[PBE+U] NaLiCr2O4 in P2: average volume per atom = 10 Å3/atom